Computed values

MgSe (R3m, no. 160); GGA-PBEsol; static dielectric constant κ 7.3
MgZn2Se2Te (Cm, no. 8); GGA-PBEsol; static dielectric constant κ 9.7
BaSiN2 (I-42d, no. 122); GGA-PBEsol; static dielectric constant κ 24.5
Mg3Te2S (Cc), at 1.5 GPa; GGA-PBEsol; static dielectric constant κ 7.7